{"formula": "H-covered GaN(0001), with one Si atom in the nearest like top site that isn't bonded to the site", "case": "reaction H* + H* → H2(g) (recombinative desorption) at two neighbouring top atoms (Ga-H and Ga-H), fractional H surface coverage 0.75, slab supercell with 1.05 nm² surface area per side", "xc": "transition-state theory on RPBE//r²SCAN+rVV10", "remark": "r2SCAN+rVV10 missed its lab check on barriers; the products lie above the transition state", "log10 of k in 1/s for the activated step at a temperature of 700 °C": 4.1, "log10 of k in 1/s for the activated step at a temperature of 900 °C": 5.8, "log10 of k in 1/s for the activated step at a temperature of 1100 °C": 6.9}